First-principles data

Within r²SCAN+D4, La2Te2S (R-3m) (under biaxial strain of -1.5% in the (0001) plane) is found to have a CBM effective mass of 0.55 m0.

Ta2NbMo3 (I4/mmm) (I4/mmm order with 56% unlike pairs) was studied in PET-OMat-S (machine-learned potential), where its average volume per atom equals 16.9 A^3/atom.